First-principles data

| crystal | symmetry | theory | volume [Å³ per atom] |
|---|---|---|---|
| SnAsTe3 | P21/m | optB88-vdW | 33 |